Calculated properties

Formula & Symmetry & Theory & Rate of change of the HSE06 band gap with pressure [meV per GPa] & HSE06 band gap volume deformation potential [eV] \\
\hline
InPaF6 & R-3 & HSE06, on r2SCAN's cells & -343 & 5.78 \\
tetragonal Ag1 Br2 Cs1 & P4/nmm & HSE06, on r2SCAN+rVV10's cells & 101 & -1.98 \\